Crystal, Space group, Method, Bader volume averaged over Sr sites [Å3], Bader volume averaged over Ru sites [Å3], Bader volume averaged over O sites [Å3]
SrRuO3 (monostrontium ruthenate), "P21/m, monoclinic", r2SCAN, 15.6, 11.2, 12.8